Simulation summary

BaAuTl3 (I4mm) was studied in r²SCAN, where its formation energy per atom equals -0.41 eV/atom.
Within r2SCAN+rVV10, the cesium copper magnesium telluride CsCuMg2Te3 (Ama2) is found to have a crystallographic density Dx of 4.49 g/cm³, a ΔE vs. competing phases of 104 meV atom⁻¹ and a cohesive energy of the solid of 3.13 eV/atom.